Ag5SbSe4 (space group C2/m) by PET-MAD-S 1.6 (machine-learned potential) (remark: without LO-TO splitting) → highest-frequency Γ mode without LO–TO splitting 192 cm^-1
MnNi2 (space group P21/m), -1.5% uniaxial strain along [100] by HSE12s (remark: doubtful: the cells may be in different spin or electronic states, so their differences needn't come from the stated change) → density of states within about 0.4 eV of the Fermi energy 0.300 states/eV per atom, spin polarization near E_F -5.57 %, maximum local spin moment 4.235 μ_B
LuGaB2O6 (space group R-3), biaxially strained by -3% in the (0001) plane by HSE06 hybrid DFT → computed E_g 6.9 eV
V2GaC MAX phase, (10-10) plane strained biaxially by +2.4%, remaining dimensions unchanged by HSE06 hybrid DFT → density of states within about 0.2 eV of the Fermi energy 0.428 states/eV per atom, strain energy 19.02 meV atom⁻¹, half-trace of the in-plane stress tensor (compression negative) 10.27 GPa